{"compound": "Heusler InCu2Sc", "method": "DFT-r2SCAN", "elastic stiffness constant C11 [GPa]": 146, "elastic stiffness constant C12 [GPa]": 90.0, "elastic stiffness constant C44 [GPa]": 79.1}
{"compound": "orthorhombic CrLaSb3", "space_group": "#57", "method": "r2SCAN+rVV10", "elastic stiffness constant C11 [GPa]": 118, "elastic stiffness constant C12 [GPa]": 35.9, "elastic stiffness constant C13 [GPa]": 41.5, "elastic stiffness constant C22 [GPa]": 117, "elastic stiffness constant C23 [GPa]": 53.7, "elastic stiffness constant C33 [GPa]": 104}
{"compound": "monoclinic Ga2Co4La3", "space_group": "#12", "method": "DFT-r2SCAN", "elastic stiffness constant C46 [GPa]": 6.2}
{"compound": "rhombohedral AuPd4Mg2Sb", "space_group": "#166", "method": "DFT-r2SCAN", "elastic stiffness constant C11 [GPa]": 191, "elastic stiffness constant C12 [GPa]": 110, "elastic stiffness constant C13 [GPa]": 84.2, "elastic stiffness constant C33 [GPa]": 213, "elastic stiffness constant C44 [GPa]": 19.0, "elastic stiffness constant C14 [GPa]": -28.2}
{"compound": "triclinic KC2O4N5·2H2O", "space_group": "#1", "method": "r2SCAN+rVV10", "elastic stiffness constant C44 [GPa]": 10.2, "elastic stiffness constant C55 [GPa]": 7.2, "elastic stiffness constant C66 [GPa]": 15.9, "elastic stiffness constant C14 [GPa]": -0.4, "elastic stiffness constant C15 [GPa]": 3.3, "elastic stiffness constant C16 [GPa]": -8.1}
{"compound": "Li3SbS3", "space_group": "Pna21", "method": "DFT-r2SCAN", "elastic stiffness constant C44 [GPa]": 15.6, "elastic stiffness constant C55 [GPa]": 19.5, "elastic stiffness constant C66 [GPa]": 13.7}
{"compound": "orthorhombic Y3SiO", "space_group": "#62", "method": "DFT-r2SCAN", "elastic stiffness constant C44 [GPa]": 54.7, "elastic stiffness constant C55 [GPa]": 57.0, "elastic stiffness constant C66 [GPa]": 73.0}
{"compound": "Ba3Cu2Ge4", "space_group": "C2/m", "method": "DFT-r2SCAN", "elastic stiffness constant C11 [GPa]": 85.8, "elastic stiffness constant C12 [GPa]": 30.8, "elastic stiffness constant C13 [GPa]": 30.6, "elastic stiffness constant C22 [GPa]": 92.0, "elastic stiffness constant C23 [GPa]": 33.3, "elastic stiffness constant C33 [GPa]": 89.9}
{"compound": "Ca4Mn3SbO12", "space_group": "P-1", "method": "r2SCAN+U", "elastic stiffness constant C11 [GPa]": 290, "elastic stiffness constant C12 [GPa]": 122, "elastic stiffness constant C13 [GPa]": 123, "elastic stiffness constant C22 [GPa]": 280, "elastic stiffness constant C23 [GPa]": 114, "elastic stiffness constant C33 [GPa]": 297}
{"compound": "YAg3Al2", "space_group": "Cmmm", "method": "DFT-r2SCAN", "elastic stiffness constant C44 [GPa]": 49.5, "elastic stiffness constant C55 [GPa]": 49.7, "elastic stiffness constant C66 [GPa]": 47.9}
{"compound": "orthorhombic W2Sc5C7", "space_group": "#65", "method": "DFT-r2SCAN", "elastic stiffness constant C11 [GPa]": 433, "elastic stiffness constant C12 [GPa]": 105, "elastic stiffness constant C13 [GPa]": 66.4, "elastic stiffness constant C22 [GPa]": 345, "elastic stiffness constant C23 [GPa]": 91.1, "elastic stiffness constant C33 [GPa]": 355}
{"compound": "monoclinic V2CrSe6", "space_group": "#12", "method": "r2SCAN+rVV10", "elastic stiffness constant C11 [GPa]": 45.7, "elastic stiffness constant C12 [GPa]": 20.0, "elastic stiffness constant C13 [GPa]": 36.2, "elastic stiffness constant C22 [GPa]": 117, "elastic stiffness constant C23 [GPa]": 21.2, "elastic stiffness constant C33 [GPa]": 63.9}
{"compound": "monoclinic AuSbO3", "space_group": "#12", "method": "DFT-r2SCAN", "elastic stiffness constant C11 [GPa]": 137, "elastic stiffness constant C12 [GPa]": 67.0, "elastic stiffness constant C13 [GPa]": 30.5, "elastic stiffness constant C22 [GPa]": 133, "elastic stiffness constant C23 [GPa]": 12.6, "elastic stiffness constant C33 [GPa]": 242}
{"compound": "hexagonal Fe2CaBa3O9", "space_group": "#194", "method": "r2SCAN+U", "elastic stiffness constant C11 [GPa]": 193, "elastic stiffness constant C12 [GPa]": 69.5, "elastic stiffness constant C13 [GPa]": 68.6, "elastic stiffness constant C33 [GPa]": 202, "elastic stiffness constant C44 [GPa]": 50.5}
{"compound": "triclinic HgAgI2", "space_group": "#2", "method": "r2SCAN+rVV10", "elastic stiffness constant C45 [GPa]": 1.0, "elastic stiffness constant C46 [GPa]": -0.7, "elastic stiffness constant C56 [GPa]": -4.0}
{"compound": "cubic InCuNi4", "space_group": "#216", "method": "DFT-r2SCAN", "elastic stiffness constant C11 [GPa]": 235, "elastic stiffness constant C12 [GPa]": 136, "elastic stiffness constant C44 [GPa]": 65.6}